Calculated properties

dissociation of adsorbed H2 into 2 adsorbed H on Ir(211) precovered with 2.2 hexafluoroacetylacetonate per nm², 1.82 nm² cell, hfac: hexafluoroacetylacetonate by r2SCAN+rVV10//rev-vdW-DF2 (remark: the same calculation in rev-vdW-DF2 missed its lab check on clean surfaces' barriers; any barrier to entering the layer is left out; the saddle is mainly another motion than the bond's breaking) => transition-state energy referenced to the vapor-phase reactant -0.40 eV
the reaction CH3OH* → CH2OH* + H* on Mo(110) precovered with 10.7 O per nm², 1.12 nm² cell by RPBE//rev-vdW-DF2 (remark: the layer has a lower arrangement that the search missed; any barrier to entering the layer is left out) => transition-state energy referenced to the vapor-phase reactant 1.12 eV
Ru(acac)2(CO)2(ads) → Ru(acac)2(CO)(ads) + CO(ads) on H-precovered Ru(10-15) (8.9 H/nm²), 1.69 nm² cell, acac: acetylacetonate by r2SCAN+rVV10//rev-vdW-DF2 (remark: the same calculation in rev-vdW-DF2 missed its lab check on clean surfaces' barriers; any barrier to entering the layer is left out) => transition-state energy referenced to the vapor-phase reactant -3.21 eV
dissociation step *Rh(CH2CHCH2)(CO)2 → *Rh(CH2CHCH2)(CO) + *CO on O/Rh(111) with 7.9 O atoms per nm² already on the surface, simulation cell of 1.01 nm² in the surface plane by r2SCAN+rVV10//rev-vdW-DF2 (remark: the same calculation in rev-vdW-DF2 missed its lab check on clean surfaces' barriers; the saddle has no imaginary mode on a rigid slab; the layer rearranges into a higher form than its reference, and a lower one may exist; the search may have missed a lower arrangement of the layer; the slab's lower magnetic state isn't used) => transition-state energy referenced to the vapor-phase reactant -2.06 eV, change in transition-state energy from the clean surface, with both energies relative to the gas 1.48 eV